First-principles data

We ran PET-OMat-S (machine-learned potential) on a magnesium-for-zinc substitution (5-fold site) in monoclinic Ca-Cu-Zn compound Ca3Cu3Zn8 [C2/m] (1 in 16) and found that its substitution energy is 0.33 eV. We ran DFT (r2SCAN) on Bi substituting for Mg (site 2 of 2) in Mg2SiO4 [P-3m1] (1 in 12) and found that its substitution energy is 8.21 eV.